Computed values

[r²SCAN] bismuth copper oxide Bi2CuO4 (space group I4/mmm), (100) face, 9.8 Å film: mean NN distance = 2.092 Å, film thickness t from the outermost nuclear positions = 7.753 Å, shortest interatomic distance = 1.823 Å